Task: estimate the rev-vdW-DF2 result for the reaction MoBr4* → MoBr3* + Br* on Mo(110) precovered with 7.1 CH3 per nm² (1.12 nm² cell) (remark: this method missed its lab check on clean surfaces' barriers; the clean surface's value is doubtful).
Answer: transition-state energy relative to that on the clean surface, both referenced to the gas phase 5.12 eV

Task: estimate the r2SCAN+rVV10//rev-vdW-DF2 result for the loss of one O atom from adsorbed CO2 to the Ir(211) surface, leaving CO* and O*, at an oxygen precoverage of 5.5 atoms per nm² (lateral cell area: 1.09 nm²) (remark: the same calculation in rev-vdW-DF2 missed its lab check on clean surfaces' barriers; it binds differently on the clean surface).
Answer: transition-state energy relative to that on the clean surface, both referenced to the gas phase 0.75 eV

Task: estimate the optB88-vdW//rev-vdW-DF2 result for the CH3CH2I* → CH2CH2I* + H* step on the (111) facet of Rh precovered with 1.3 hfac per nm² (1.57 nm² cell, hfac: hexafluoroacetylacetonate) (remark: the same calculation in rev-vdW-DF2 missed its lab check on clean surfaces' barriers; the clean surface's cell may differ in width; further bonds break past the saddle).
Answer: transition-state energy relative to that on the clean surface, both referenced to the gas phase 0.35 eV

Task: estimate the r2SCAN+rVV10//rev-vdW-DF2 result for the formation of CH3CHOH* and H* from CH3CH2OH* on the Ru(0001) slab with Cp preadsorbed at a surface density of 1.9 nm⁻² (lateral cell area: 1.59 nm²) (remark: the same calculation in rev-vdW-DF2 missed its lab check on clean surfaces' barriers; the clean surface's cell may differ in width).
Answer: transition-state energy relative to that on the clean surface, both referenced to the gas phase 0.25 eV